Calculated properties

* HfSnS2Te2 (#10), freestanding sheet, 2-layer slab: rev-vdW-DF2 (remark: doubtful) WF 5.61 eV
* Zr2Fe3Si (#194), (10-10) face, d_slab = 8.5 Å: HISS WF 3.72 eV
* AgAl3 (P4/nmm), (110) surface, 6.1 Å film: mBEEF WF 4.59 eV
* Sc3Cu3SiGe2 (#189), (10-10) face, d_slab = 11.1 Å: HSE06 WF 3.07 eV
* Pt2Sn5 (#166), (10-11) face, d_slab = 11.7 Å: PBEsol WF 4.22 eV
* CaNbB4 (P6/mmm), (11-20) surface, 9.3 Å film: r2SCAN WF 3.52 eV
* tantalum disulfide (TaS2), As(S) defect in a sheet, 4.17% As doping: r2SCAN (remark: doubtful: the cells may differ in a second way, such as a distortion that only some of them made, so their differences needn't come from the stated change) WF 6.02 eV
* Ag5Al3, (100) film, about 9 Å thick ({103} on the underlying tetragonal axes), with Pd for the outermost Ag: r2SCAN WF 4.52 eV
* HfVGa (P4/nmm), (100) surface, 9.2 Å film: HSE06 WF 3.87 eV
* Sc6Al2O (#225), (111) face, d_slab = 20.2 Å: r2SCAN+rVV10 WF 3.95 eV
* YScAg4 (#65), (100) face, d_slab = 7.6 Å: r2SCAN WF 3.77 eV
* Hf2TiN (Immm), (010) surface, 10.2 Å film: r2SCAN+D3(BJ)-ATM WF 3.43 eV
* V2Sn2S3Se5 (#8), freestanding sheet, 2-layer slab: r2SCAN+D3(BJ) (remark: doubtful) WF 5.98 eV
* CoPd, (10-10) film, about 9 Å thick ({211} on the underlying cubic axes), with Cu for the outermost Pd: r2SCAN WF 4.61 eV
* MgY2Ag (#123), (110) face, d_slab = 7.8 Å: HISS WF 3.54 eV
* RuRhPtAl3 (#38), (010) face, d_slab = 8.3 Å: HSE06 WF 4.84 eV